Simulation summary

formula & space group & system & functional & remark & result \\
\hline
reaction of adsorbed TiF4 with adsorbed H to give adsorbed TiF3 and adsorbed HF on Al-terminated γ-TiAl(110) & - & - & optB88-vdW//rev-vdW-DF2 & this method puts whole depositions too far uphill & reaction energy with each species adsorbed separately 2.71 eV \\
N2O adsorbed on fluorinated α-Al2O3(0001), with 15.3 bridging F per nm² & - & coverage 0.73 per nm², intact & HSE06-D3//r2SCAN+rVV10 & not checked against measurements & adsorption energy E_ads (negative = exothermic) -0.18 eV \\
ZnInGaO4 & R3m & substitutional Er impurity at the Zn site, ordered model, charge +1 & PBEsol (partly with r2SCAN force constants) + T-matrix & not checked against measurements; the defect's scattering is probably a little low; a weak resonance can come from the cell's size; the real, disordered material conducts heat much less well & resonant frequency of phonon–defect scattering 2.1 THz \\
diamond cubic Si & Fd-3m & Al on Si's site next to interstitial Cr, charge 0, spin 5/2, about C3v symmetry, nucleus: Si with 4 Si at 2.35 to 2.36 Å, 4.5 Å from the atom with the most spin, mean of 6 alike & DD-PBE0 on HSE06 geometries & - & local spin population from Voronoi analysis 0.011 electrons \\
layered hexagonal (held flat) AlN with Sc on 50% of the cation sites & - & clamped to the wurtzite phase's (0001) plane at -3% biaxial strain, one quasi-random Al24Sc24N48 cell & r2SCAN+rVV10 & - & Al effective coordination number 3.4; average bond distance of Al to its bonded neighbors 1.837 angstrom; Sc effective coordination number 4.2; average bond distance of Sc to its bonded neighbors 2.038 angstrom; N effective coordination number 3.5; average bond distance of N to its bonded neighbors 1.919 angstrom \\
bare rutile TiO2(110) & - & etch step Cl2(g) → Cl (on 1 O) + Cl (on 1 Ti) (Cl2 breaking its Cl-Cl bond), 1.15 nm² cell & transition-state theory on HSE06-D3(BJ)//r2SCAN+rVV10 & not checked against measurements; sensitive to the slab's thickness & log10 of the reaction rate per free site (s⁻¹) from the gas at 1 Torr and 25 °C -3.0; log10 of the reaction rate per free site (s⁻¹) from the gas at 1 Torr and 250 °C -1.0; log10 of the reaction rate per free site (s⁻¹) from the gas at 1 Torr and 600 °C 0.3; log10 of the rate constant (s⁻¹) from the adsorbed state at 25 °C -2.5; log10 of the rate constant (s⁻¹) from the adsorbed state at 250 °C 3.5; log10 of the rate constant (s⁻¹) from the adsorbed state at 600 °C 6.8 \\
Co(CH2CHCH2)* dissociation to Co* + CH2CHCH2* over Si-terminated CoSi2(111) & - & - & RPBE//rev-vdW-DF2 & - & E_a from the adsorbed reactant 0.90 eV \\
wurtzite AlN & - & substitutional Mn impurity at the Al site, charge -1, 5 unpaired electrons, no free-carrier scattering, 1e20 defects/cm³, averaged over directions & HSE06 (partly with r2SCAN force constants) + T-matrix and Boltzmann transport & the same calculation in r2SCAN missed its lab check on dopants that give free carriers; the defect's scattering is probably a little low; leaves out scattering by the defect's spin or reorientation & relative reduction in κ_ph (300 K) 50 %; excess thermal resistivity at room temperature 2.9 m K/kW \\
Gd-doped wurtzite GaN with Gd on 8.33% of cation sites & - & (0001) film at -3% biaxial strain, one quasi-random Ga44Gd4N48 cell, uniform polarization reversal through the layered hexagonal structure & r2SCAN+rVV10 & 4f levels left out & volume per cation at the transition state 25.52 Å3; c/a ratio in the transition-state geometry 1.907; theoretical E_gap (at the transition state) 1.73 eV \\
monoclinic HfO2 & P21/c & Ir on Hf's site, in its lowest form at each charge & HSE06 hybrid DFT & the supercell may bias an open shell's anisotropy; not checked against measurements & (0/-1) charge transition level above the VBM at -1.5% hydrostatic volume change 2.648 eV; (0/-1) charge transition level above the VBM at +1.5% hydrostatic volume change 2.559 eV; Fermi level above E_V at which the stable charge state changes between 0 and -1, with -2% biaxial strain in the (001) plane 2.782 eV; Fermi level above E_V at which the stable charge state changes between 0 and -1, with +2% biaxial strain in the (001) plane 2.479 eV; (0/-1) charge transition level above the VBM at -1% strain under uniaxial stress along [100] 2.643 eV; (0/-1) charge transition level above the VBM at +1% strain under uniaxial stress along [100] 2.543 eV \\
an interstitial O2 molecule in amorphous Ga2O3 & - & at a site beside a void where it rests at charge 0 as a triplet O2 molecule, with O bonded to no metal, and O bonded to no metal & HISS & a learned potential made the glass; not checked against measurements, and a related check on crystals missed; one site in one model & (−2/0) thermodynamic transition level below the conduction band edge 1.54 eV; (−1/0) thermodynamic transition level below the conduction band edge 1.49 eV; (−2/−1) thermodynamic transition level below the conduction band edge 1.58 eV \\
Ru(0001), with a full layer of H in fcc hollows & - & surface Ru atom (bonded to 2 H and 9 Ru, and to O of the adsorbate; level with the adsorbate-free surface's top heavy atom; one of 3 alike) beside reacted CF3COOH (turned into C2H2F3O2 (with H from the slab, on Ru)), coverage 0.99 per nm² & r2SCAN ΔSCF on r2SCAN+rVV10 geometries & its lab check passed, but had no case like this; other products may be lower & Ru 3d5/2 core-level binding energy (CLBE, Fermi-level reference, aligned to one measured peak) 279.95 eV; ΔBE(Ru 3d5/2) vs. the substrate peak -0.05 eV; initial-state contribution to the substrate-referenced ruthenium 3d5/2 binding-energy shift 0.02 eV; ΔBE_final(Ru 3d5/2) vs. substrate peak -0.07 eV \\
amorphous Si2N2O with 1.7 NH2, 3.4 OH and 3.4 NH per nm² & - & etch step (*NH)(*O)SiF2 + HCl(g) → (*O)SiClF2···*NH2 (HCl adding across the Si-N back bond; once the site has reacted with 1 HF), at the Si that starts bonded to F at 1.58, F at 1.60, O at 1.62 and N at 1.68 Å, 1.18 nm² cell & r2SCAN+rVV10 & its edge-sharing tetrahedra may be unusually reactive; one patch of a glass that a learned potential made; one site of one small amorphous model; other bonds change too; the surface is metastable, as it has a lower form & ZPE correction to ΔE_rxn (product relative to separated reactants) 0.19 eV \\
a-In–Ga–Zn–O with cation ratio In:Ga:Zn = 3:2:1 & - & In atom (neighbours O at 2.08, 2.16, 2.18, 2.18 and 2.28 Å; H at 1.94 Å; nearest metal Ga at 3.09 Å; 1.94 Å from the defect) at an O vacancy holding one H (charge -1; as H on metal; the missing O was bonded to 3 In and 1 Ga; nearest metals Ga at 2.0 Å, In at 2.3 Å, In at 2.3 Å, In at 2.8 Å and Zn at 3.5 Å) & r2SCAN meta-GGA & such values missed their lab check, which had only other elements; a learned potential made the glass; it may ionize in a larger cell; metals trap two of the electrons, and in HSE06 such forms are almost never as stable as charge +1; includes a lasting rearrangement of the glass & indium-115 quadrupolar coupling C_Q 160 MHz; quadrupolar asymmetry 0.56 \\
Zr–O bond cleavage in Zr(OH)2F-OZr(OH)3 (a cluster model of ZrO2) by OH⁻ in aqueous solution & - & 3 further explicit waters, etchant at 1 mol/L, hydrolysis & B3LYP-D4/C-PCM & this method missed its lab check; the metal has fewer neighbors than in many solids, so may react far more easily than its film; the metal may hold too few waters; ωB97M-V's barriers on metals are below measured ones; forms with a further bridge, which can be much lower, were left out & rise in G at 25 °C evaluated between the same two points as the ωB97M-V barrier 53.8 kJ/mol \\
complexation reaction [TaCl5(H2O)] + Cl⁻ ⇌ [TaCl6]⁻ + H2O in aqueous solution & - & - & r2SCAN-D4/SMD//B3LYP-D4 with no outer waters & the same calculation in ωB97M-V/SMD missed its lab check; the method's mean absolute error on like measurements is 8.8 log units & log10 of the stability constant at 25 °C 11.5 \\
ZB InP & - & vacancy on the In sublattice, charge -2, spin 1/2, about C3v symmetry, nucleus: In with 4 P at 2.56 Å, 4.79 Å from the atom with the most spin, mean of 3 alike & DD-PBE0 on HSE06 geometries & the isotropic part lacks core polarization & A_iso(¹¹⁵In) -13.5 MHz; axial hyperfine parameter b for indium-115 (with A∥ = a + 2b) -0.34 MHz \\
MoO2(acac)2 adsorbed on Mo(110) & - & acac: acetylacetonate & r2SCAN+rVV10//rev-vdW-DF2 & the same calculation in rev-vdW-DF2 missed its lab check; some starts fell apart, so it may be short-lived & E_ads (negative if bound) -6.67 eV; formation energy taking Mo(s), CH4(g), H2O(g) and H2(g) as the reference states 5.11 eV \\
the gas-phase reaction ReMe(CO)5 → Re(CO)5 + Me & - & - & ωB97M(2)//PBE0-D3(BJ) & - & bond dissociation energy at 298 K (as an enthalpy) 248.4 kJ/mol \\
wurtzite AlN with B on 16.7% of the cation sites, with the dopants filling adjacent basal planes in turn & - & stress-free, Al40B8N48 cell & DFT (PBEsol) & the same calculation in r2SCAN+rVV10 missed its lab check & optical dielectric constant normal to the c-axis 4.68; high-frequency relative permittivity ε_∞ along c 4.83 \\
Si-N bond-breaking reaction between the SiON model cluster Si(OSiH3)(NH2)2-NHSiH3 and water in aqueous solution & - & 3 further explicit waters, in pure water, associative path & B3LYP-D4/C-PCM & this method missed its lab check; ωB97M-V's Si-N barriers are far below those from measured etch rates & rise in G at 25 °C evaluated between the same two points as the ωB97M-V barrier 73.7 kJ/mol \\
Mo on Hf's site in a stack of monoclinic HfO2(010) between Mo(110) electrodes with 5.6 more O per nm² & - & 3.2 Å from the electrode's outer plane at interface 1, in the monoclinic HfO2, at a site bonded to 7 O, 9.4×10¹³ per cm² & DFT (PBEsol) & one site in one model & electrons donated by the defect to the electrode (Bader) 0.04; Bader charge on Mo 2.20 e \\
As in place of one Si atom 3.1 Å below the Ni-terminated δ-Ni2Si(100) surface & - & axes b < a < c & rev-vdW-DF2 & run without spin, though it may be magnetic & height of As relative to the top atomic plane of the clean surface -3.04 angstrom; As offset from the lattice site 0.04 angstrom; nearest-neighbor As–Ni distance 2.34 angstrom; Bader effective charge of As -0.05 e; maximum host-atom displacement Δr_max 0.14 angstrom \\
Ga-doped wurtzite Al0.83Sc0.17N with Ga on 33.3% of cation sites & - & stress-free, one quasi-random Al24Ga16Sc8N48 cell & r2SCAN meta-GGA & - & static k value perpendicular to the c-axis at fixed strain 9.27; static dielectric constant along c at fixed strain 11.14 \\